Computed values

a free-standing (011) film of 8 cation layers cut from polar orthorhombic (Pca21) ZrO2 (polar axis c, with 3 H2O taken up on each face and 1 × (H⁺ taken off on the positive face and H⁺ added on the negative face) per 38 Å² cell) was studied in PBEsol on r2SCAN+rVV10 geometries (remark: not checked against measurements; the bare film is only metastable), where its change in total energy per cell when the adsorbate-free film takes up H2O (negative if stabilizing) equals -8.588 eV. wurtzite-structure AlN with 33.3% of its cation sites occupied by Y ((0001) film at -3% biaxial strain, one quasi-random Al32Y16N48 cell, uniform polarization reversal through the layered hexagonal structure) was studied in r2SCAN meta-GGA (remark: the same calculation in r2SCAN+rVV10 missed its lab check; real films switch at far lower fields), where its forward intrinsic coercive field (maximum-slope estimate from the switching path) equals 46.6 MV/cm and its intrinsic coercive field for backward switching, from the steepest slope of the energy path equals 48.8 MV/cm. Within LAK on r2SCAN geometries, an O atom (bonded to 3 In and 1 Ga; 2.78 Å from the defect) at an O vacancy with two H 2.2 and 4.7 Å away (charge +2; as one H on metal and a hydroxyl; the missing O was bonded to 2 In, 1 Ga and 1 Zn; the metals nearest to the vacant site are Zn at 2.0 Å, Ga at 2.1 Å, In at 2.5 Å, In at 2.9 Å and Ga at 3.2 Å) in a-InGaZnO (In:Ga:Zn = 1:2:1) (remark: such values missed their lab check; a learned potential made the glass) is found to have an oxygen-17 quadrupolar coupling C_Q of 1.77 MHz. Within r2SCAN on HSE06 geometries, a lanthanum–magnesium defect pair (LaAl–MgAl) in alpha-Al2O3 (R-3c) (charge 0, spin 1/2, about C1 symmetry, nucleus: O with 4 Al at 1.85 to 1.98 Å, 2.58 Å from the atom with the most spin) is found to have an e²qQ/h for ¹⁷O of 2.16 MHz and an integrated spin magnetization in the atom's Voronoi volume of 0.026 electrons. the aqueous cleavage of the Sn-O bond of Sn(OH)-OSnOH (a cluster model of SnO) by OH⁻ (3 further explicit waters, etchant at 1 mol/L, hydrolysis) was studied in LC-ωPBE-D3(BJ)/SMD//B3LYP-D4 (remark: this method missed its lab check; the change with temperature is unreliable; rough, as its top isn't a saddle; the metal has fewer neighbors than in many solids, so may react far more easily than its film; the metal may hold too few waters; ωB97M-V's barriers on metals are below measured ones; forms with a further bridge, which can be much lower, were left out), where its log10 of the per-bond transition state theory rate in s⁻¹ at 80 °C in 1 M etchant equals 8.6. A sulfur–silicon defect pair (SAs–SiAs) in zinc-blende GaAs (F-43m) (charge 0, atom: Si with 4 Ga at 2.37 to 2.39 Å, part of the defect) was studied in r2SCAN ΔSCF (remark: such values missed their lab check; one k-point can split like atoms by about 0.3 eV; the frozen core may make Si's shifts 10 to 20% too large), where its Si 2p core-level shift with respect to Si_Ga in the +1 charge state equals -2.70 eV, its Si 2p BE shift due to initial-state effects, relative to the Si-on-Ga defect at q = +1 equals -2.65 eV and its final-state screening term in ΔEB(Si 2p) relative to Si_Ga(q = +1) equals -0.05 eV. Within DD-PBE0 on HSE06 geometries, a boron–sulfur defect pair (BC–SC) in C (Fd-3m) (charge 0, spin 1/2, about Cs symmetry, nucleus: S with 3 C at 1.70 to 1.76 Å and 1 B at 1.72 Å, part of the defect and with the most spin) (remark: the isotropic part lacks core polarization) is found to have an A_iso(³³S) of 74.8 MHz and an anisotropic ³³S hyperfine parameter b (A∥ = a + 2b) of 27.5 MHz. Within harmonic transition-state theory on optB88-vdW//rev-vdW-DF2, the reaction Pt(Cp)* → Pt(cyclo[CCHCHCHCH])* + H* on Pt(111) (remark: the same calculation in rev-vdW-DF2 missed its lab check on barriers; an adsorbate's ring lies on the surface, and has nearly left its metal; the barrier may be too low, as DFT didn't follow the whole path) is found to have a lg(k_rev/s⁻¹) at 300 °C, site-normalised, unit coverages of 9.2. Within DFT (PBEsol), the band of the bend of OH bonded to Si (mixed with the Si-O stretch of OH bonded to Si; one mode per cell) at the reacting site before the step O-Hf(C5H5)(NMe2)(OH)* + H2O → O-Hf(C5H5)(OH)2* + HNMe2 (earlier: HfCp(NMe2)3 binds at O-H and loses NMe2 as HNMe2, then H2O replaces the grafted group's NMe2 with OH, releasing HNMe2) on α-cristobalite SiO2(101) with a single-silanol density of 4.9 nm⁻² (1.6 nm² cell) (remark: such values missed their lab check in r2SCAN+rVV10) is found to have a harmonic frequency of 866 cm-1. Within PBE0-D3(BJ)/SMD//B3LYP-D4, the reaction of CH3C(O)OOH with Si(OH)3(Ge(SiH3)3) in water to give CH3COOH and Si(OH)3(OGe(SiH3)3) (undissociated molecules at 1 mol/L in pure water, no explicit solvent) (remark: checked against only a few measurements) is found to have a free energy of reaction ΔGr (T = 25 °C) of -420.6 kJ/mol. Within PBE0-D3(BJ)//ωB97X-D3(BJ), the gas-phase dissociative ionization e⁻ + GeCl3(hfac) → GeCl2(hfac)⁺ + Cl + 2 e⁻ (hfac: hexafluoroacetylacetonato) (remark: not checked against measurements) is found to have an Eth (thermochemical, 0 K) of 10.27 eV. Within HSE06 hybrid DFT, palladium replacing tantalum (PdTa) in B-Ta2O5 (C2/c) (remark: less sure for a partly filled d or f shell; an unsure finite-size correction; a charge may not be stable; the host's gap is unsure) is found to have a (−5/−4) CTL above the VBM of 4.41 eV and a (−5/−4) CTL below the CBM of 0.34 eV. Within r2SCAN meta-GGA, Al on Ga's site next to a vacancy of Ga in wurtzite GaN (P63mc) (net spin 3 μB at charge 0 and 2 μB at charge -1) (remark: the spin is unsure; from an extrapolated curve; such barriers missed their lab check, and real ones can be far lower) is found to have an electron capture barrier Eb (classical, CCD, initial charge state q = 0) of 1.04 eV. Within r2SCAN meta-GGA, a sulfur–fluorine defect pair (S_Si–F_i) in Si-I (charge 0, C1 but nearly Cs symmetry, local vibrational mode: the only one, mainly a stretch of Si-F) (remark: a nearby empty level may soften the modes too much) is found to have a harmonic vibrational frequency of 824 cm-1, an ω_harm (64-site cell, 1 k-point) of 801 cm-1 and an ω_harm (²⁸Si → ³⁰Si at one Si 1.62 Å from defect F) of 814 cm-1. Within r2SCAN meta-GGA, an H atom (neighbours In at 2.10 Å (which has 4 O), In at 2.16 Å (5 O), In at 2.26 Å (5 O); nearest O at 2.72 and 2.91 Å) at an O vacancy holding two H (charge +2; as one H on metal and a hydroxyl; the missing O was bonded to 4 In; nearest metals In at 2.2 Å, In at 2.2 Å, In at 2.2 Å, In at 2.7 Å and In at 3.8 Å) in amorphous In-Ga-O with In:Ga = 3:1 (remark: such values missed their lab check, which had only other elements; a learned potential made the glass) is found to have a ²H QCC (C_Q) of -0.021 MHz and a η (EFG) of 0.86. interstitially incorporated Pd in amorphous InGaZnO4 (Fermi level at mid-gap) was studied in HSE06 on r2SCAN geometries (remark: not checked against measurements; a learned potential made the glass), where its thermodynamically stable charge state equals 2 e. an isolated Pt adatom on Rh(110) was studied in DFT (PBEsol), where its ΔEex (exchange with a surface atom) equals 0.135 eV. An O atom (bonded to 2 Ga and 2 Zn; 3.80 Å from the defect) at an O vacancy with one H 3.0 Å away (charge -1; as H on metal; the missing O was bonded to 1 In and 2 Zn; the metals nearest to the vacant site are In at 1.5 Å, Zn at 1.7 Å, Zn at 2.6 Å, Ga at 3.1 Å and Zn at 3.1 Å) in a-InGaZnO (In:Ga:Zn = 1:1:4) was studied in r2SCAN meta-GGA (remark: such values missed their lab check; a learned potential made the glass; metals trap two of the electrons, and in HSE06 such forms are almost never as stable as charge +1), where its oxygen-17 quadrupolar coupling C_Q equals -2.59 MHz and its η (EFG) equals 0.55. Within LAK on r2SCAN geometries, an O atom (bonded to 1 In and 2 Zn at 1.88 to 2.12 Å) in a-InGaZnO (In:Ga:Zn = 5:1:6) (defect-free, quenched sample 6) (remark: such values missed their lab check; a learned potential made the glass) is found to have an oxygen-17 quadrupolar coupling C_Q of 3.24 MHz. a ligand-exchange intermediate for MoOF4(g) + BCl3(g) → MoOClF3(g) + BCl2F(g) (singlet, with both the old and the new bonds) was studied in r2SCAN-D4//ωB97X-D3(BJ) (remark: not checked against measurements), where its enthalpy relative to the separated reactants at 298 K equals 3.9 kJ/mol. the reaction SiH3N(CH3)2* → N(CH3)2* + SiH3* on Si-terminated PtSi(011) (axes b < a < c) precovered with 15.8 Si per nm² (1.58 nm² cell) was studied in harmonic transition-state theory on optB88-vdW//rev-vdW-DF2 (remark: the same calculation in rev-vdW-DF2 missed its lab check on clean surfaces' barriers; the surface itself rearranges; the search may have missed a lower arrangement of the layer; DFT didn't follow the whole path; may be too fast, as any rise to the separated fragments isn't counted), where its log10 k_fwd (s⁻¹) at 200 °C equals 9.1, its log10 k_fwd (s⁻¹) at 300 °C equals 9.6, its log10 k_fwd (s⁻¹) at 400 °C equals 10.0 and its log₁₀ of the surface reaction probability per collision from the gas phase at 300 °C equals 0.0. Within LAK on r2SCAN geometries, a Zn atom (neighbours O at 1.96, 1.99, 2.12 and 2.43 Å; H at 1.62 Å; nearest metal Ga at 2.78 Å; 1.62 Å from the defect) at an O vacancy with one H 2.1 Å away (charge -1; as H on metal; the missing O was bonded to 1 Ga and 2 Zn; the metals nearest to the vacant site are Zn at 1.4 Å, Ga at 1.6 Å, Zn at 2.8 Å, Zn at 3.4 Å and Zn at 3.6 Å) in InGaZnO4 in the amorphous phase (remark: such values missed their lab check; a learned potential made the glass; metals trap two of the electrons, and in HSE06 such forms are almost never as stable as charge +1) is found to have a ⁶⁷Zn NQCC (C_Q) of 20.2 MHz and a η (EFG) of 0.74. Within binary-encounter-Bethe (BEB) theory on G0W0 levels//ωB97X-D3(BJ), gaseous Ge(CF3) (name: (trifluoromethyl)germanium) (remark: not checked against measurements) is found to have a k_ion (Maxwellian electrons, kBT = 2 eV) of 3.5e-16 m³/s, a k_ion (Maxwellian electrons, kBT = 3 eV) of 2.1e-15 m³/s, a k_ion (Maxwellian electrons, kBT = 5 eV) of 1.1e-14 m³/s and a k_ion (Maxwellian electrons, kBT = 10 eV) of 5.5e-14 m³/s. Within rev-vdW-DF2, an ordered monolayer of the sulfonic acid C18H38O3S (R-SO3H → RSO3* + H*, R = octadecyl, H* on a surface anion) on unmodified AlN (10-10) surface (3.24 molecules per nm², 1 per cell) (remark: not checked against measurements) is found to have a grafting energy per molecule from the vapour onto the ungrafted surface (favourable when negative) of -6.33 eV and an areal reaction energy ΔE/A (uncoated surface and gas as reference, ΔE < 0 favorable) of -20.5 eV/nm². An O atom (bonded to 2 In, 1 Ga and 1 Zn; 3.46 Å from the defect) at an O vacancy holding one H (charge +1; as H on metal; the missing O was bonded to 2 Ga and 1 Zn; nearest metals Ga at 1.9 Å, Ga at 1.9 Å, Zn at 2.3 Å, Zn at 3.6 Å and Zn at 3.7 Å) in a-InGaZnO (In:Ga:Zn = 1:4:1) was studied in r2SCAN meta-GGA (remark: such values missed their lab check; a learned potential made the glass), where its oxygen-17 quadrupolar coupling C_Q equals 3.08 MHz and its η (EFG) equals 0.71. Within PBE0-D3(BJ)//ωB97X-D3(BJ), the reactant complex of the gas-phase protolysis Ru(Me-amd)2(CO)2 + CH3OH → Ru(Me-amd)(CH3O)(CO)2 + HMe-amd (singlet; HMe-amd: N,N'-dimethylacetamidine, Me-amd: N,N'-dimethylacetamidinate) (remark: not checked against measurements) is found to have an enthalpy relative to the separated reactants at 298 K of -27.5 kJ/mol. Within harmonic transition-state theory on rev-vdW-DF2, the reaction CoCp(CO)* → Co(CO)* + (Cp)* on Co/Si-terminated CoSi2(110) (remark: this method missed its lab check on barriers; the path may rise further; only an estimate, as no saddle converged) is found to have a log10 k_fwd (s⁻¹) at 200 °C of -3.8, a log10 k_fwd (s⁻¹) at 300 °C of -0.8, a log10 k_fwd (s⁻¹) at 400 °C of 1.3 and a lg(k_rev/s⁻¹) at 300 °C, site-normalised, unit coverages of -6.7. an As vacancy near the interface of Al2O3 on cation-terminated In0.5Ga0.5As(001) (4.9 Å into the In0.5Ga0.5As from interface 1, the upper cation-terminated (001) face of In0.5Ga0.5As against Al2O3, at a site bonded to 2 Ga + 2 In) was studied in TASK (remark: one site in one model; one charge is only metastable; not converged with the cell's size; the same calculation in HSE06 missed its lab check), where its ε(+3/+2) − E_VBM, In0.5Ga0.5As equals -0.37 eV. Within r2SCAN with semicore states, a Zn atom (bonded to 5 O at 1.97 to 2.23 Å) in amorphous Ga-Zn oxide (Ga:Zn = 5:1) (defect-free, quenched sample 3) (remark: such values missed their lab check; a learned potential made the glass) is found to have a ⁶⁷Zn NQCC (C_Q) of -11.9 MHz. Within PBE0-D3(BJ)//ωB97X-D3(BJ), the product complex of the gas-phase protolysis NiCp(NO) + HI → NiI(NO) + CpH (singlet) (remark: not checked against measurements; spin-contaminated) is found to have an enthalpy relative to the separated reactants at 298 K of -39.1 kJ/mol. Within DD-PBE0 on HSE06 geometries, a phosphorus–phosphorus defect pair (PSi–PSi) in zircon-type ZrSiO4 (charge +1, spin 1/2, about Cs symmetry, nucleus: O with 1 P at 1.55 Å and 2 Zr at 2.24 to 2.33 Å, 4.37 Å from the atom with the most spin, mean of 2 alike) (remark: this charge is never the stable one) is found to have an isotropic hyperfine parameter a for ¹⁷O of -2.45 MHz, an A_dip(¹⁷O) (A∥ = A_iso + 2A_dip) of -0.20 MHz, an e²qQ/h for ¹⁷O of -5.49 MHz and an integrated spin magnetization in the atom's Voronoi volume of 0.001 electrons. A Ga atom (bonded to 4 O; 3.05 Å from the defect) at an O vacancy holding one H (charge -1; as H on metal; the missing O was bonded to 3 Ga; nearest metals Ga at 1.7 Å, Ga at 1.7 Å, Ga at 2.0 Å, Ga at 3.3 Å and Ga at 3.3 Å) in Ga2O3 in the amorphous phase was studied in r2SCAN meta-GGA (remark: such values missed their lab check; a learned potential made the glass; metals trap two of the electrons; the sign means little, as η is near 1), where its gallium-71 quadrupolar coupling C_Q equals -21.0 MHz and its η (EFG) equals 0.90.